Simulation summary

We ran r2SCAN+rVV10 on AlMe3 adsorbed on aminated monoclinic HfO2(001), with 3.8 bridging NH2 and 3.8 bridging OH per nm² (coverage 0.95 per nm², intact) (remark: the surface is metastable, as it has a lower form) and found that its Bader net charge on the adsorbed molecule or its fragments is 0.04 e and its VL shift upon adsorption is 0.89 eV.
We ran r2SCAN ΔSCF on an O atom (neighbours Ga at 1.82 Å (which has 4 O), In at 2.13 Å (5 O), In at 2.15 Å (6 O)) in amorphous indium-gallium oxide (1:2 In:Ga) (no defects, quench #2) (remark: not checked against measurements; a learned potential made the glass) and found that its O 1s binding energy relative to the average for oxygen in the defect-free film is -0.18 eV.
When substitutional Cu in alpha-Ti (#194) is calculated with RPBE (remark: the same calculation in PBEsol missed its lab check), the lowest eigenvalue of the elastic dipole tensor (positive for lattice expansion) is -4.0 eV, the median of the three elastic dipole tensor eigenvalues (positive when the crystal tends to expand) is -4.0 eV and the largest eigenvalue of the defect force-dipole tensor (positive when the defect expands the lattice) is -3.5 eV.
When the reaction Mo(CH3C(CH2)(CH3)N)* → Mo* + CH3C(CH2)(CH3)N* on Mo(110) is calculated with harmonic transition-state theory on rev-vdW-DF2 (remark: this method missed its lab check on barriers; an earlier saddle may be higher), the log10 kf(200 °C) in s⁻¹ is 9.4, the log10 kf(300 °C) in s⁻¹ is 10.0, the log10 kf(400 °C) in s⁻¹ is 10.4 and the log10 of the reverse rate coefficient in s⁻¹ per surface site at 300 °C, for unit coverages of the reacting species is 8.3.